Within PET-OMat-S (machine-learned potential), monoclinic ordered Hf<sub>0.5</sub>Zr<sub>0.25</sub>Ti<sub>0.25</sub>N (P2/m) is found to have a polycrystalline shear modulus in the Voigt-Reuss-Hill approximation of 138.2 GPa, a Hill-averaged Young's modulus of 348.9 GPa and a VRH Poisson's ratio of 0.262.

Na4Br3Cl (Pm-3m) was studied in DFT-PBEsol, where its polycrystalline shear modulus in the Voigt-Reuss-Hill approximation equals 12.90 GPa, its Hill-averaged Young's modulus equals 32.54 GPa, its highest Γ-point phonon frequency of the simulation cell equals 160.8 cm-1, its alloy formation enthalpy from the Fm-3m parent compounds NaBr and NaCl equals 8.379 meV atom⁻¹, its VRH Poisson's ratio equals 0.262 and its speed of sound (longitudinal, polycrystalline) equals 3.616 km s⁻¹.

Within PET-OMAD-S (machine-learned potential), rhombohedral In<sub>8</sub>P<sub>3</sub>NAs<sub>4</sub> (R3m) is found to have a polycrystalline shear modulus in the Voigt-Reuss-Hill approximation of 27.09 GPa, a Hill-averaged Young's modulus of 70.76 GPa, a stiffness matrix element C11 of 103.5 GPa, a stiffness matrix element C12 of 41.93 GPa, a stiffness matrix element C13 of 35.94 GPa and a stiffness matrix element C33 of 112.7 GPa.

Within PET-MAD-S 1.6 (machine-learned potential), monoclinic ordered AlP<sub>0.5</sub>Sb<sub>0.5</sub> (C2) is found to have a polycrystalline shear modulus in the Voigt-Reuss-Hill approximation of 35.43 GPa and a Hill-averaged Young's modulus of 89.47 GPa.

tetragonal ordered CdSe<sub>0.5</sub>S<sub>0.5</sub> (P4/mmm) was studied in DFT-PBE, where its polycrystalline shear modulus in the Voigt-Reuss-Hill approximation equals 30.85 GPa, its Hill-averaged Young's modulus equals 80.16 GPa, its alloy formation enthalpy from the Fm-3m parent compounds CdS and CdSe equals 15.24 meV atom⁻¹, its VRH Poisson's ratio equals 0.299, its speed of sound (longitudinal, polycrystalline) equals 4.146 km s⁻¹ and its shear sound speed (polycrystalline) equals 2.220 km s⁻¹.

cubic Cd<sub>4</sub>S<sub>3</sub>O (Pm-3m) was studied in DFT (LDA), where its polycrystalline shear modulus in the Voigt-Reuss-Hill approximation equals 40.75 GPa, its Hill-averaged Young's modulus equals 108.0 GPa, its highest Γ-point phonon frequency of the simulation cell equals 308.1 cm-1, its VRH Poisson's ratio equals 0.325, its speed of sound (longitudinal, polycrystalline) equals 4.859 km s⁻¹ and its shear sound speed (polycrystalline) equals 2.474 km s⁻¹.

monoclinic HfZrTi<sub>4</sub>N<sub>6</sub> (C2/m) was studied in MACE-MPA-0 (machine-learned potential), where its polycrystalline shear modulus in the Voigt-Reuss-Hill approximation equals 131.0 GPa, its Hill-averaged Young's modulus equals 335.2 GPa, its VRH Poisson's ratio equals 0.279, its speed of sound (longitudinal, polycrystalline) equals 7.701 km s⁻¹, its shear sound speed (polycrystalline) equals 4.263 km s⁻¹ and its θ<sub>D</sub> from the mean sound velocity equals 646.5 K.

Hf5MnAs4 (C2/m) was studied in SevenNet-l3i5 (machine-learned potential), where its polycrystalline shear modulus in the Voigt-Reuss-Hill approximation equals 47.02 GPa, its Hill-averaged Young's modulus equals 125.4 GPa, its highest Γ-point phonon frequency of the simulation cell equals 259.9 cm-1, its VRH Poisson's ratio equals 0.334, its speed of sound (longitudinal, polycrystalline) equals 4.083 km s⁻¹ and its shear sound speed (polycrystalline) equals 2.041 km s⁻¹.

α-germanium was studied in MACE-MPA-0 (machine-learned potential), where its polycrystalline shear modulus in the Voigt-Reuss-Hill approximation equals 42.88 GPa, its Hill-averaged Young's modulus equals 107.8 GPa, its stiffness matrix element C11 equals 113.8 GPa, its stiffness matrix element C12 equals 53.97 GPa, its stiffness matrix element C44 equals 54.61 GPa and its VRH Poisson's ratio equals 0.257. Experimentally, it has a shear modulus of 54.8 GPa, a Young's modulus of 132 GPa, a C11 of 129.2 GPa (single crystal, 293 K, ultrasonic), a C12 of 48.23 GPa (single crystal, 298 K), a C44 of 68.3 GPa (diamond, 298 K, ultrasound) and a Poisson's ratio of 0.278 (cubic).

orthorhombic InGa<sub>2</sub>P<sub>2</sub>As (Imm2) was studied in PET-MAD-S 1.6 (machine-learned potential), where its polycrystalline shear modulus in the Voigt-Reuss-Hill approximation equals 39.84 GPa, its Hill-averaged Young's modulus equals 100.2 GPa, its VRH Poisson's ratio equals 0.257, its empirical-model Hv equals 6.016 GPa, its speed of sound (longitudinal, polycrystalline) equals 5.069 km s⁻¹ and its shear sound speed (polycrystalline) equals 2.897 km s⁻¹.

tetragonal BaGaO<sub>2</sub>F (P4/mmm) was studied in SevenNet-l3i5 (machine-learned potential), where its polycrystalline shear modulus in the Voigt-Reuss-Hill approximation equals 72.15 GPa, its Hill-averaged Young's modulus equals 180.2 GPa, its stiffness matrix element C11 equals 206.2 GPa, its stiffness matrix element C12 equals 109.6 GPa, its stiffness matrix element C13 equals 68.00 GPa and its stiffness matrix element C33 equals 183.4 GPa.

orthorhombic ordered Al<sub>0.5</sub>Ga<sub>0.5</sub>P<sub>0.75</sub>As<sub>0.25</sub> (Amm2) was studied in PET-OMat-S (machine-learned potential), where its polycrystalline shear modulus in the Voigt-Reuss-Hill approximation equals 45.43 GPa, its Hill-averaged Young's modulus equals 113.3 GPa, its VRH Poisson's ratio equals 0.247, its empirical-model Hv equals 6.860 GPa, its speed of sound (longitudinal, polycrystalline) equals 6.230 km s⁻¹ and its shear sound speed (polycrystalline) equals 3.612 km s⁻¹.

orthorhombic ordered CrP<sub>0.5</sub>As<sub>0.5</sub> (Pmn2<sub>1</sub>) was studied in PET-OMat-S (machine-learned potential), where its polycrystalline shear modulus in the Voigt-Reuss-Hill approximation equals 97.21 GPa, its Hill-averaged Young's modulus equals 223.4 GPa, its VRH Poisson's ratio equals 0.149, its speed of sound (longitudinal, polycrystalline) equals 6.010 km s⁻¹, its shear sound speed (polycrystalline) equals 3.859 km s⁻¹ and its θ<sub>D</sub> from the mean sound velocity equals 531.9 K.

Within PET-OMat-S (machine-learned potential), orthorhombic CoNiAs<sub>2</sub> (Pmma) is found to have a polycrystalline shear modulus in the Voigt-Reuss-Hill approximation of 56.01 GPa, a Hill-averaged Young's modulus of 148.5 GPa, a VRH Poisson's ratio of 0.326, a speed of sound (longitudinal, polycrystalline) of 5.242 km s⁻¹, a shear sound speed (polycrystalline) of 2.663 km s⁻¹ and a θ<sub>D</sub> from the mean sound velocity of 368.1 K.

Within GFN1-xTB (tight binding), cubic B<sub>4</sub>AsN<sub>3</sub> (P-43m) is found to have a polycrystalline shear modulus in the Voigt-Reuss-Hill approximation of 216.8 GPa, a Hill-averaged Young's modulus of 517.0 GPa, an alloy formation enthalpy from the F-43m parent compounds BAs and BN of 572.0 meV atom⁻¹, a VRH Poisson's ratio of 0.192, an empirical-model Hv of 32.74 GPa and a speed of sound (longitudinal, polycrystalline) of 11.51 km s⁻¹.

Within PET-OMAD-S+D3(BJ) (machine-learned potential), Ca6N2BiSb (Fm-3m) is found to have a polycrystalline shear modulus in the Voigt-Reuss-Hill approximation of 59.02 GPa, a Hill-averaged Young's modulus of 135.8 GPa, a highest Γ-point phonon frequency of the simulation cell of 459.0 cm-1, an alloy formation enthalpy from the Pm-3m parent compounds Ca<sub>3</sub>NBi and Ca<sub>3</sub>NSb of 0.835 meV atom⁻¹, a VRH Poisson's ratio of 0.151 and a speed of sound (longitudinal, polycrystalline) of 5.555 km s⁻¹.